First-principles data

## BaAg, (010) film, about 10 Å thick, with Cd for the outermost Ag
GGA-PBEsol results
density of states within about 0.2 eV of the Fermi level: 0.985 states/eV per atom

## Sc2IrCoGa4 (Amm2)
vdW-DF3-opt2 results
density of states within about 0.2 eV of the Fermi level: 0.693 states/eV per atom

## PuGe3 (Pm-3m), (111) surface, 4.8 Å film
GGA-PBEsol results
remark: not the ground state; doubtful
density of states within about 0.2 eV of the Fermi level: 1.959 states/eV per atom

## rutile-type IrO₂, (101) facet, 7.7 Å thick
r²SCAN results
density of states within about 0.2 eV of the Fermi level: 0.508 states/eV per atom

## FePt₂, film, in (101̄0) orientation,, ~13 Å thick
GGA-PBEsol results
density of states within about 0.2 eV of the Fermi level: 0.853 states/eV per atom
spin polarisation near the Fermi level: -43.55 %
largest spin moment on one atom: 3.188 μB

## V₂Sn (No. 139), (100) facet, 4.8 Å thick
HSE results
density of states within about 0.2 eV of the Fermi level: 0.441 states/eV per atom

## SrPt2Ge (P63/mmc)
r²SCAN results
density of states within about 0.2 eV of the Fermi level: 0.457 states/eV per atom

## La₆RhCo₂ (No. 162)
GGA-PBEsol results
density of states within about 0.2 eV of the Fermi level: 1.067 states/eV per atom

## Ca₅PdAg₄ (No. 123)
MVS results
density of states within about 0.2 eV of the Fermi level: 0.617 states/eV per atom

## CrB-type ZrSi
BLYP results
density of states within about 0.2 eV of the Fermi level: 0.275 states/eV per atom
mean Fermi velocity: 4.749 10⁵ m/s

## Cu₂STe (No. 99), two-dimensional (2D) nanosheet, 3 ML
rev-vdW-DF2 results
density of states within about 0.2 eV of the Fermi level: 0.688 states/eV per atom

## MgHf2Pt4Zn (R-3m), (10-10) surface, 6.5 Å film
HSE results
density of states within about 0.2 eV of the Fermi level: 0.350 states/eV per atom

## MgTiIrPt (No. 119), (100) facet, 10.3 Å thick
WC results
density of states within about 0.2 eV of the Fermi level: 0.753 states/eV per atom

## YHfN2 (R-3m), (11-20) surface, 8.2 Å film
r2SCAN+SOC results
density of states within about 0.2 eV of the Fermi level: 0.437 states/eV per atom

## Ca₂RhZn₃ (No. 194), (101̄0) facet, 13.8 Å thick
BEEF-vdW results
density of states within about 0.2 eV of the Fermi level: 0.576 states/eV per atom

## Co2Pt3Cu (P4/mmm)
HSE12 results
density of states within about 0.2 eV of the Fermi level: 0.311 states/eV per atom
spin polarisation near the Fermi level: -29.09 %
largest spin moment on one atom: 2.520 μB

## Sc₂Zn (No. 139), (100) facet, 6.5 Å thick
HSE results
density of states within about 0.2 eV of the Fermi level: 0.842 states/eV per atom

## SiTe (No. 166), two-dimensional (2D) nanosheet, 2 ML
rev-vdW-DF2 results
density of states within about 0.2 eV of the Fermi level: 0.121 states/eV per atom

## LuFe2Si2 (I4/mmm), (100) surface, 7.7 Å film
r²SCAN results
density of states within about 0.2 eV of the Fermi level: 0.608 states/eV per atom
spin polarisation near the Fermi level: -21.32 %
largest spin moment on one atom: 2.354 μB

## Zr₅NbC₅ (No. 12), (100) facet, 14.7 Å thick
vdW-DF3-opt2 results
density of states within about 0.2 eV of the Fermi level: 0.409 states/eV per atom

## Pd₂AgSn (No. 225), (110) facet, 4.5 Å thick
HSE12 results
density of states within about 0.2 eV of the Fermi level: 0.318 states/eV per atom

## Y₂TeSe (No. 99), (110) facet, 8.7 Å thick
r²SCAN results
density of states within about 0.2 eV of the Fermi level: 0.403 states/eV per atom

## LaRhP (P63/mmc)
HSE results
density of states within about 0.2 eV of the Fermi level: 0.509 states/eV per atom

## YSn₃, film, in (111) orientation,, ~11 Å thick
r²SCAN results
remark: doubtful
density of states within about 0.2 eV of the Fermi level: 0.603 states/eV per atom

## UNi₂P₂ (No. 139), (100) facet, 5.6 Å thick
GGA-PBEsol results
remark: doubtful
density of states within about 0.2 eV of the Fermi level: 1.396 states/eV per atom
spin polarisation near the Fermi level: 19.90 %
largest spin moment on one atom: 2.083 μB

## PdAu2Zn6 (C2/m), (100) surface, 8.3 Å film
r²SCAN results
remark: doubtful
density of states within about 0.2 eV of the Fermi level: 0.346 states/eV per atom

## Ca₅Ag (No. 123), (110) facet, 10.7 Å thick
HISS+SOC results
remark: doubtful
density of states within about 0.2 eV of the Fermi level: 0.907 states/eV per atom

## BaLa₈Ir₄ (No. 12), (110) facet, 12.3 Å thick
GGA-PBEsol results
density of states within about 0.2 eV of the Fermi level: 0.884 states/eV per atom

## Pt₃Ag₇, film, in (110) orientation,, slab thickness ca. 9 Å, Miller indices {111} in the underlying cubic lattice, Au substitution at the outermost Ag positions
LDA results
density of states within about 0.2 eV of the Fermi level: 0.586 states/eV per atom

## Pd₃Ag₂Sn (No. 65)
optB86b-vdW results
density of states within about 0.2 eV of the Fermi level: 0.262 states/eV per atom

## La₄Sc (No. 139), (101) facet, 10.7 Å thick
rMS-RPBEl results
density of states within about 0.2 eV of the Fermi level: 1.648 states/eV per atom

## Co2Pt, (110) film, about 7 Å thick ({100} on the underlying cubic axes), with Fe for the outermost Co
PBEsol+SOC results
density of states within about 0.2 eV of the Fermi level: 1.173 states/eV per atom
largest spin moment on one atom: 2.833 μB
largest orbital moment on one atom, in size: 0.096 μB